Simulation summary

1. hydrolytic Si–O cleavage facilitated by aqueous ethylenediamine in a Si(OH)₂F-OSiH₃ cluster representing SiO₂, 3 additional explicit water molecules, 1 M etchant, associative pathway, not the lowest path found: LC-ωPBE-D3(BJ)/SMD//B3LYP-D4 (remark: this method missed its lab check) overall free-energy barrier ΔG‡ (25 °C, largest climb from the reactants or any earlier minimum) 49.4 kJ mol⁻¹
2. gaseous WF2(NH2)⁺, triplet, cation of: amidodifluorotungsten: PBE0-D3(BJ)//ωB97X-D3(BJ) (remark: the singlet is spin-contaminated, so the true gap may differ much; a ground state's spin is unsure) ΔE(triplet → singlet) excluding zero-point energy 0.12 eV